First-principles data

Crystal, Case, Functional, Remark, Result
a-InGaO (In:Ga = 1:5), "O atom (bonded to 2 In and 1 Ga; to 2 In and 2 Ga without the defect; 2.63 Å from the defect) at an O vacancy (charge +2; the missing O was bonded to 3 Ga; nearest metals Ga at 1.6 Å, Ga at 2.0 Å, Ga at 2.1 Å, In at 2.9 Å and Ga at 3.6 Å)", HSE06 on r2SCAN geometries, such values missed their lab check; a learned potential made the glass, oxygen-17 quadrupolar coupling C_Q 3.56 MHz
amorphous In-Ga oxide (In:Ga = 1:2), "O atom (bonded to 2 In and 1 Ga; 3.11 Å from the defect) at interstitial H (charge -1; as H on metal; nearest metals Ga at 1.6 Å, Ga at 1.8 Å, Ga at 2.9 Å, Ga at 3.1 Å and In at 3.2 Å)", LAK on r2SCAN geometries, such values missed their lab check; a learned potential made the glass; usually not the lowest form at this charge; includes a lasting rearrangement of the glass, oxygen-17 quadrupolar coupling C_Q 4.52 MHz
a-GaZnO (Ga:Zn = 2:1), "O atom (bonded to 2 Ga and 1 Zn; 2.90 Å from the defect) at an O vacancy with one H 2.8 Å away (charge -1; as H on metal; the missing O was bonded to 2 Ga and 1 Zn; the metals nearest to the vacant site are Ga at 1.5 Å, Ga at 1.5 Å, Zn at 2.6 Å, Ga at 3.5 Å and Zn at 3.5 Å)", r2SCAN meta-GGA, such values missed their lab check; a learned potential made the glass; metals trap two of the electrons, oxygen-17 quadrupolar coupling C_Q 5.22 MHz; electric-field-gradient (EFG) asymmetry η 0.86
a-InGaO (In:Ga = 3:1), "O atom (bonded to 2 In and 1 Ga; 2.62 Å from the defect) at interstitial H (charge -1; as a hydroxyl; nearest metals Ga at 2.3 Å, In at 2.4 Å, Ga at 2.6 Å, In at 2.6 Å and In at 3.4 Å)", r2SCAN meta-GGA, "such values missed their lab check; a learned potential made the glass; it may ionize in a larger cell; metals trap two of the electrons, and in HSE06 such forms are almost never as stable as charge +1", oxygen-17 quadrupolar coupling C_Q 3.80 MHz; electric-field-gradient (EFG) asymmetry η 0.43
amorphous In-Zn oxide (In:Zn = 1:2), "O atom (bonded to 1 In and 3 Zn at 2.05 to 2.16 Å), defect-free, quenched sample 6", HSE06 on r2SCAN geometries, such values missed their lab check; a learned potential made the glass, oxygen-17 quadrupolar coupling C_Q 6.00 MHz
a-InGaO (In:Ga = 1:1), "O atom (bonded to 3 In and 1 Ga; to 2 In and 1 Ga without the defect; 3.77 Å from the defect) at an O vacancy holding one H (charge +1; as H on metal; the missing O was bonded to 3 In and 1 Ga; nearest metals In at 2.0 Å, In at 2.1 Å, Ga at 2.4 Å, In at 2.6 Å and In at 3.8 Å)", LAK on r2SCAN geometries, such values missed their lab check; a learned potential made the glass, oxygen-17 quadrupolar coupling C_Q -2.79 MHz
a-InZnO (In:Zn = 1:1), "O atom (bonded to 3 In and 1 Zn; 2.54 Å from the defect) at an O vacancy holding two H (charge +2; as one H on metal and a hydroxyl; the missing O was bonded to 3 In and 1 Zn; nearest metals Zn at 1.8 Å, In at 2.2 Å, In at 2.3 Å, In at 2.8 Å and In at 3.0 Å)", HSE06 on r2SCAN geometries, "such values missed their lab check; a learned potential made the glass; the sign means little, as η is near 1", oxygen-17 quadrupolar coupling C_Q -1.85 MHz
a-GaZnO (Ga:Zn = 5:1), "O atom (bonded to 2 Ga and 1 Zn at 1.81 to 2.07 Å), non-defective cell, melt-quench realization 7", HSE06 on r2SCAN geometries, "such values missed their lab check; a learned potential made the glass; the sign means little, as η is near 1", oxygen-17 quadrupolar coupling C_Q -5.45 MHz
a-InZnO (In:Zn = 2:1), "O atom (bonded to 4 In; 2.43 Å from the defect) at interstitial H (charge -1; as a hydroxyl; nearest metals Zn at 2.5 Å, In at 2.6 Å, In at 2.6 Å, Zn at 2.7 Å and In at 2.9 Å)", HSE06 on r2SCAN geometries, "such values missed their lab check; a learned potential made the glass; it may ionize in a larger cell; metals trap two of the electrons, and in HSE06 such forms are almost never as stable as charge +1; includes a lasting rearrangement of the glass; the sign means little, as η is near 1", oxygen-17 quadrupolar coupling C_Q -1.88 MHz
low-density amorphous structure of InGaZnO4 at 5.24 grams per cubic centimetre, "O atom (bonded to 2 In and 1 Zn; 3.13 Å from the defect) at an O vacancy with one H 4.2 Å away (charge -1; as H on metal; the missing O was bonded to 2 In and 1 Zn; the metals nearest to the vacant site are In at 1.6 Å, In at 1.8 Å, Zn at 2.2 Å, Zn at 2.6 Å and In at 3.4 Å)", r2SCAN meta-GGA, "such values missed their lab check; a learned potential made the glass; metals trap two of the electrons, and in HSE06 such forms are almost never as stable as charge +1", oxygen-17 quadrupolar coupling C_Q 5.58 MHz; electric-field-gradient (EFG) asymmetry η 0.69
amorphous In-Ga-Zn oxide (In:Ga:Zn = 2:1:2), "O atom (bonded to 1 In and 2 Ga; 2.95 Å from the defect) at an O vacancy with one H 2.9 Å away (charge -1; as H on metal; the missing O was bonded to 2 Ga and 1 Zn; the metals nearest to the vacant site are In at 2.1 Å, In at 2.1 Å, Zn at 2.2 Å, Zn at 3.3 Å and Ga at 3.4 Å)", LAK on r2SCAN geometries, "such values missed their lab check; a learned potential made the glass; it may ionize in a larger cell; metals trap two of the electrons, and in HSE06 such forms are almost never as stable as charge +1; includes a lasting rearrangement of the glass", oxygen-17 quadrupolar coupling C_Q 4.55 MHz
amorphous In-Ga-Zn oxide (In:Ga:Zn = 4:1:1), "O atom (bonded to 3 In and 1 Ga; 2.79 Å from the defect) at an O vacancy holding one H (charge -1; as H on metal; the missing O was bonded to 1 In and 2 Ga; nearest metals Ga at 1.6 Å, In at 1.7 Å, Ga at 2.1 Å, In at 3.5 Å and In at 3.6 Å)", HSE06 on r2SCAN geometries, "such values missed their lab check; a learned potential made the glass; it may ionize in a larger cell; metals trap two of the electrons, and in HSE06 such forms are almost never as stable as charge +1", oxygen-17 quadrupolar coupling C_Q -1.29 MHz
amorphous oxide with a metal composition of In:Ga:Zn = 1:3:6, "O atom (bonded to 2 Ga and 2 Zn; 3.91 Å from the defect) at an O vacancy (charge 0; the missing O was bonded to 2 Ga and 1 Zn; nearest metals Ga at 1.0 Å, Ga at 2.0 Å, Zn at 2.4 Å, Zn at 3.1 Å and Zn at 3.6 Å)", LAK on r2SCAN geometries, such values missed their lab check; a learned potential made the glass, oxygen-17 quadrupolar coupling C_Q 2.24 MHz
amorphous oxide with a metal composition of In:Ga:Zn = 1:3:2, "O atom (bonded to 1 In, 1 Ga and 1 Zn; 3.77 Å from the defect) at an O vacancy with one H 3.6 Å away (charge -1; as H on metal; the missing O was bonded to 1 Ga and 3 Zn; the metals nearest to the vacant site are Zn at 1.2 Å, Ga at 1.6 Å, Zn at 2.4 Å, Ga at 3.0 Å and Ga at 3.5 Å)", HSE06 on r2SCAN geometries, "such values missed their lab check; a learned potential made the glass; metals trap two of the electrons, and in HSE06 such forms are almost never as stable as charge +1", oxygen-17 quadrupolar coupling C_Q 4.57 MHz
amorphous In-Zn oxide (In:Zn = 5:1), "O atom (neighbours In at 2.06 Å (which has 6 O), In at 2.09 Å (5 O), In at 2.11 Å (6 O); 2.67 Å from the defect) at an O vacancy with one H 3.7 Å away (charge -1; as H on metal; the missing O was bonded to 3 In; the metals nearest to the vacant site are In at 1.9 Å, In at 2.0 Å, In at 2.4 Å, In at 2.7 Å and Zn at 4.0 Å)", HSE06 on r2SCAN geometries, "such values missed their lab check; a learned potential made the glass; the structure isn't a minimum in HSE06; it may ionize in a larger cell; metals trap two of the electrons, and in HSE06 such forms are almost never as stable as charge +1", oxygen-17 quadrupolar coupling C_Q 4.09 MHz; electric-field-gradient (EFG) asymmetry η 0.56
amorphous oxide with a metal composition of In:Ga:Zn = 2:3:1, "O atom (bonded to 1 In, 2 Ga and 1 Zn; 3.09 Å from the defect) at interstitial H (charge -1; as H on metal; nearest metals Zn at 1.6 Å, Zn at 1.8 Å, In at 2.6 Å, Ga at 3.1 Å and Ga at 3.4 Å)", HSE06 on r2SCAN geometries, such values missed their lab check; a learned potential made the glass; usually not the lowest form at this charge; includes a lasting rearrangement of the glass, oxygen-17 quadrupolar coupling C_Q 3.63 MHz
amorphous oxide with a metal composition of In:Ga:Zn = 3:2:1, "O atom (bonded to 3 In and 1 Zn; to 4 In and 1 Zn without the defect; 3.11 Å from the defect) at an O vacancy holding two H (charge +2; as one H on metal and a hydroxyl; the missing O was bonded to 2 In, 1 Ga and 1 Zn; nearest metals Zn at 1.8 Å, Ga at 1.9 Å, In at 2.8 Å, In at 2.8 Å and In at 3.2 Å)", LAK on r2SCAN geometries, such values missed their lab check; a learned potential made the glass, oxygen-17 quadrupolar coupling C_Q -1.82 MHz
amorphous oxide with a metal composition of In:Ga:Zn = 1:4:1, "O atom (bonded to 1 In, 2 Ga and 1 Zn at 1.88 to 2.27 Å), non-defective cell, melt-quench realization 8", r2SCAN meta-GGA, such values missed their lab check; a learned potential made the glass, oxygen-17 quadrupolar coupling C_Q 1.73 MHz; electric-field-gradient (EFG) asymmetry η 0.86
amorphous oxide with a metal composition of In:Ga:Zn = 5:1:6, "O atom (bonded to 3 In; 3.34 Å from the defect) at two interstitial H from a split H2 (charge 0; as one H on metal and a hydroxyl; the metals nearest to either H are Zn at 1.7 Å, Zn at 1.8 Å, In at 2.7 Å, Zn at 2.7 Å and Zn at 2.7 Å)", r2SCAN meta-GGA, such values missed their lab check; a learned potential made the glass, oxygen-17 quadrupolar coupling C_Q 5.53 MHz; electric-field-gradient (EFG) asymmetry η 0.28
amorphous oxide with a metal composition of In:Ga:Zn = 5:1:3, "O atom (bonded to 4 In at 2.12 to 2.26 Å), non-defective cell, melt-quench realization 5", r2SCAN meta-GGA, such values missed their lab check; a learned potential made the glass, oxygen-17 quadrupolar coupling C_Q -1.57 MHz; electric-field-gradient (EFG) asymmetry η 0.59
am-Ga2O3, "O atom (bonded to 3 Ga; 2.92 Å from the defect) at an O vacancy (charge +2; the missing O was bonded to 3 Ga; nearest metals Ga at 1.6 Å, Ga at 2.0 Å, Ga at 2.1 Å, Ga at 3.6 Å and Ga at 3.6 Å)", LAK on r2SCAN geometries, such values missed their lab check; a learned potential made the glass; includes a lasting rearrangement of the glass, oxygen-17 quadrupolar coupling C_Q 5.63 MHz
a-GaZnO (Ga:Zn = 1:2), "O atom (bonded to 1 Ga and 3 Zn at 1.86 to 2.16 Å) (the lower in coupling of 2 such), non-defective cell, melt-quench realization 4", HSE06 on r2SCAN geometries, such values missed their lab check; a learned potential made the glass, oxygen-17 quadrupolar coupling C_Q -3.60 MHz
amorphous In-Ga-Zn oxide (In:Ga:Zn = 10:1:1), "O atom (bonded to 3 In; 3.67 Å from the defect) at interstitial H (charge -1; as a hydroxyl; nearest metals In at 2.4 Å, In at 2.5 Å, In at 2.7 Å, In at 2.9 Å and Ga at 3.2 Å)", r2SCAN meta-GGA, "such values missed their lab check; a learned potential made the glass; it may ionize in a larger cell; metals trap two of the electrons, and in HSE06 such forms are almost never as stable as charge +1; includes a lasting rearrangement of the glass", oxygen-17 quadrupolar coupling C_Q 4.01 MHz; electric-field-gradient (EFG) asymmetry η 0.59
a-InZnO (In:Zn = 1:3), "O atom (bonded to 1 In and 3 Zn; 3.44 Å from the defect) at interstitial H (charge -1; as a hydroxyl; nearest metals Zn at 2.3 Å, Zn at 2.4 Å, Zn at 2.5 Å, Zn at 2.5 Å and Zn at 2.5 Å)", HSE06 on r2SCAN geometries, "such values missed their lab check; a learned potential made the glass; it may ionize in a larger cell; metals trap two of the electrons, and in HSE06 such forms are almost never as stable as charge +1", oxygen-17 quadrupolar coupling C_Q -3.92 MHz